Within r²SCAN+rVV10, Ag3BiSe4 in I-42m is found to have a theoretical energy gap of 0.00 eV.
tin iridium telluride (Sn15IrTe16) in Im-3m, #229 was studied in r²SCAN+rVV10, where its cell volume per atom equals 30.7 Å³/atom.
Sc6Pt5 in I4/mmm was studied in r²SCAN+rVV10, where its bulk modulus B equals 132 GPa.
Within r²SCAN+D4, intermetallic ZnAl in R-3m, #166 is found to have a bulk modulus B of 94 GPa.
intermetallic CaBi2 in Cmcm, #63 was studied in r²SCAN+rVV10, where its net spin moment equals 0.00 Bohr magnetons per atom.
Ba3Ti3O8 in C2/m was studied in r²SCAN+rVV10, where its bulk modulus B equals 149 GPa.
Within r²SCAN+rVV10, TiSCl in Pmmn, #59 is found to have an energy per unit area required to peel a layer from the bulk of 17.8 meV/Å^2.
A (101) slab of intermetallic La2Pd5Cu5 in Pmmm, #47 was studied in r2SCAN, where its work function φ equals 3.65 eV.
rubidium copper selenide (Rb3CuSe2) in R-3c, #167 (face: (0 0 1)) was studied in r²SCAN+rVV10, where its Wulff-shape surface energy Σγ_hkl A_hkl/ΣA_hkl equals 0.30 J/m², its fraction of the Wulff shape covered by the predominant {hkl} family equals 51 %, its flatness of the equilibrium crystal shape equals 1, its particle elongation (Gibbs–Wulff construction) equals 1.411, its Wulff shape sphericity Ψ equals 0.90 and its formation energy ΔE_f for a 5 nm crystallite equals -0.940 eV atom⁻¹.
A (101) slab of ordered AgGaTe1.5S0.5 in C2, #5 was studied in r²SCAN+rVV10, where its ionization potential equals 5.34 eV.
Experiment gives LiZnN (F-43m) a density of 4.61 g/cm³ (antifluorite type). half-Heusler lithium zinc nitride was studied in r2SCAN, where its mass per unit volume equals 4.96 g/cm³ and its atomization energy per atom equals 2.99 eV atom⁻¹.
Within PBEsol, intermetallic Hf6FeGa2 in P-62m, #189 is found to have a formation enthalpy of -0.37 eV atom⁻¹.